DFT results

Formula & Space group & Case & Theory & Result \\
\hline
MnCo$_{2}$FeN & P4/mmm, tetragonal & - & PBEsol+DMFT & largest lasting magnetic moment of any d shell in the paramagnetic regime 2.920 μ_B; maximum instantaneous local moment of a d shell 3.256 μ_B \\
Ta$_{2}$PtPd & Amm2, orthorhombic & on the lattice of Zr2PtPd & PBEsol+DMFT & largest lasting magnetic moment of any d shell in the paramagnetic regime 0.023 μ_B; maximum instantaneous local moment of a d shell 0.857 μ_B; quasiparticle mass enhancement factor m*/m$_{b}$ 1.006 \\
LiAgRuH$_{6}$ & P$\bar{6}$m2, hexagonal & - & PBEsol+DMFT & largest lasting magnetic moment of any d shell in the paramagnetic regime 0.169 μ_B; maximum instantaneous local moment of a d shell 1.421 μ_B; quasiparticle mass enhancement factor m*/m$_{b}$ 1.158 \\
wurtzite-derived Zn$_{3}$MoN$_{4}$ & - & -3% biaxial strain in the (001) plane & PBEsol+DMFT & largest lasting magnetic moment of any d shell in the paramagnetic regime 0.039 μ_B; maximum instantaneous local moment of a d shell 1.652 μ_B \\
RhSn$_{2}$ & I4/mcm, tetragonal & +1% biaxial strain in the (001) plane & PBEsol+DMFT & largest lasting magnetic moment of any d shell in the paramagnetic regime 0.029 μ_B; maximum instantaneous local moment of a d shell 1.161 μ_B; quasiparticle mass enhancement factor m*/m$_{b}$ 1.062 \\
MgCoGe & P4/nmm, tetragonal & -0.75% biaxial strain in the (001) plane & PBEsol+DMFT & largest lasting magnetic moment of any d shell in the paramagnetic regime 0.152 μ_B; maximum instantaneous local moment of a d shell 1.369 μ_B; quasiparticle mass enhancement factor m*/m$_{b}$ 1.276 \\
Ni$_{2}$ZrGe$_{2}$ & I4/mmm, tetragonal & - & PBEsol+DMFT & largest lasting magnetic moment of any d shell in the paramagnetic regime 0.066 μ_B; maximum instantaneous local moment of a d shell 0.970 μ_B; quasiparticle mass enhancement factor m*/m$_{b}$ 1.181 \\
Cr$_{5}$Mn & Cmmm, orthorhombic & - & PBEsol+DMFT & largest lasting magnetic moment of any d shell in the paramagnetic regime 1.545 μ_B; maximum instantaneous local moment of a d shell 2.556 μ_B; quasiparticle mass enhancement factor m*/m$_{b}$ 1.945 \\
YTiSi & P4/nmm & - & PBEsol+DMFT & largest lasting magnetic moment of any d shell in the paramagnetic regime 0.324 μ_B; maximum instantaneous local moment of a d shell 1.657 μ_B; quasiparticle mass enhancement factor m*/m$_{b}$ 1.214 \\
Nb4GeC2Sb & P-6m2 & - & PBEsol+DMFT & largest lasting magnetic moment of any d shell in the paramagnetic regime 0.105 μ_B; maximum instantaneous local moment of a d shell 1.703 μ_B; quasiparticle mass enhancement factor m*/m$_{b}$ 1.075 \\
CrCu$_{3}$TeSe$_{3}$ & R3m, rhombohedral & - & PBEsol+DMFT & largest lasting magnetic moment of any d shell in the paramagnetic regime 1.476 μ_B; maximum instantaneous local moment of a d shell 2.416 μ_B; quasiparticle mass enhancement factor m*/m$_{b}$ 2.408 \\
V3Cu2 & I4/mmm & - & PBEsol+DMFT & largest lasting magnetic moment of any d shell in the paramagnetic regime 0.252 μ_B; maximum instantaneous local moment of a d shell 1.951 μ_B; quasiparticle mass enhancement factor m*/m$_{b}$ 1.281 \\
Ti$_{2}$IrAg & P4/mmm, tetragonal & on the lattice of Sc2IrAg & PBEsol+DMFT & largest lasting magnetic moment of any d shell in the paramagnetic regime 0.288 μ_B; maximum instantaneous local moment of a d shell 1.648 μ_B; quasiparticle mass enhancement factor m*/m$_{b}$ 1.274 \\
TaMo$_{3}$C$_{2}$N$_{2}$ & P3m1, trigonal & - & PBEsol+DMFT & largest lasting magnetic moment of any d shell in the paramagnetic regime 0.092 μ_B; maximum instantaneous local moment of a d shell 1.722 μ_B; quasiparticle mass enhancement factor m*/m$_{b}$ 1.086 \\
KRhTe$_{2}$ & R$\bar{3}$m, rhombohedral & - & PBEsol+DMFT & largest lasting magnetic moment of any d shell in the paramagnetic regime 0.000 μ_B; maximum instantaneous local moment of a d shell 1.134 μ_B \\
VHfCN & I$\bar{4}$m2, tetragonal & on the lattice of TiHfCN & PBEsol+DMFT & largest lasting magnetic moment of any d shell in the paramagnetic regime 0.476 μ_B; maximum instantaneous local moment of a d shell 1.842 μ_B; quasiparticle mass enhancement factor m*/m$_{b}$ 1.496 \\
VCo3Al2 & P4/mmm & +2.4% uniaxial strain along [001] & PBEsol+DMFT & largest lasting magnetic moment of any d shell in the paramagnetic regime 0.425 μ_B; maximum instantaneous local moment of a d shell 1.890 μ_B; quasiparticle mass enhancement factor m*/m$_{b}$ 1.602 \\
ZrRu$_{2}$Si & Fm$\bar{3}$m, cubic & at 1.5 GPa & PBEsol+DMFT & largest lasting magnetic moment of any d shell in the paramagnetic regime 0.000 μ_B; maximum instantaneous local moment of a d shell 1.435 μ_B \\
CrCo5 & P-62m & - & PBEsol+DMFT & largest lasting magnetic moment of any d shell in the paramagnetic regime 0.368 μ_B; maximum instantaneous local moment of a d shell 2.077 μ_B; quasiparticle mass enhancement factor m*/m$_{b}$ 1.647 \\
Mg$_{3}$RuNi$_{2}$In$_{3}$ & P$\bar{6}$2m, hexagonal & - & PBEsol+DMFT & largest lasting magnetic moment of any d shell in the paramagnetic regime 0.157 μ_B; maximum instantaneous local moment of a d shell 1.317 μ_B; quasiparticle mass enhancement factor m*/m$_{b}$ 1.230 \\
FeB-type manganese monoboride & Pnma, orthorhombic & -1% biaxial strain in the (100) plane & PBEsol+DMFT & largest lasting magnetic moment of any d shell in the paramagnetic regime 1.170 μ_B; maximum instantaneous local moment of a d shell 2.206 μ_B; quasiparticle mass enhancement factor m*/m$_{b}$ 2.761 \\
NiGa2S4 & C2/m & - & PBEsol+DMFT & largest lasting magnetic moment of any d shell in the paramagnetic regime 1.772 μ_B; maximum instantaneous local moment of a d shell 1.848 μ_B \\
VPt2 & Cmcm & - & PBEsol+DMFT & largest lasting magnetic moment of any d shell in the paramagnetic regime 0.408 μ_B; maximum instantaneous local moment of a d shell 1.917 μ_B; quasiparticle mass enhancement factor m*/m$_{b}$ 1.296 \\
HfVZnGa & F222, orthorhombic & - & PBEsol+DMFT & largest lasting magnetic moment of any d shell in the paramagnetic regime 0.644 μ_B; maximum instantaneous local moment of a d shell 1.994 μ_B; quasiparticle mass enhancement factor m*/m$_{b}$ 1.493 \\
2H-molybdenum(IV) telluride & P6$_{3}$/mmc, hexagonal & -3% biaxial strain in the (0001) plane & PBEsol+DMFT & largest lasting magnetic moment of any d shell in the paramagnetic regime 0.050 μ_B; maximum instantaneous local moment of a d shell 1.772 μ_B \\
full-Heusler Co$_{2}$MnGa & - & - & PBEsol+DMFT & largest lasting magnetic moment of any d shell in the paramagnetic regime 3.294 μ_B; maximum instantaneous local moment of a d shell 3.505 μ_B \\
MnFeCo$_{6}$B$_{4}$ & Amm2, orthorhombic & - & PBEsol+DMFT & largest lasting magnetic moment of any d shell in the paramagnetic regime 2.332 μ_B; maximum instantaneous local moment of a d shell 2.848 μ_B \\
TaZrCrRu & P4mm, tetragonal & on the lattice of TaNbCrRu & PBEsol+DMFT & largest lasting magnetic moment of any d shell in the paramagnetic regime 0.439 μ_B; maximum instantaneous local moment of a d shell 1.927 μ_B; quasiparticle mass enhancement factor m*/m$_{b}$ 1.304 \\
Hf$_{3}$MoC$_{4}$ & Cmmm, orthorhombic & - & PBEsol+DMFT & largest lasting magnetic moment of any d shell in the paramagnetic regime 0.159 μ_B; maximum instantaneous local moment of a d shell 1.741 μ_B; quasiparticle mass enhancement factor m*/m$_{b}$ 1.063 \\
CaMnSe$_{2}$O$_{8}$ & C2/m, monoclinic & on the lattice of CaMnS2O8 & PBEsol+DMFT & largest lasting magnetic moment of any d shell in the paramagnetic regime 4.833 μ_B; maximum instantaneous local moment of a d shell 4.850 μ_B \\
Fe$_{6}$IrRh$_{2}$Au$_{3}$ & C2/m, monoclinic & - & PBEsol+DMFT & largest lasting magnetic moment of any d shell in the paramagnetic regime 2.671 μ_B; maximum instantaneous local moment of a d shell 2.862 μ_B \\
ScHfNi & P4/nmm, tetragonal & on the lattice of YHfNi & PBEsol+DMFT & largest lasting magnetic moment of any d shell in the paramagnetic regime 0.012 μ_B; maximum instantaneous local moment of a d shell 1.046 μ_B; quasiparticle mass enhancement factor m*/m$_{b}$ 1.039 \\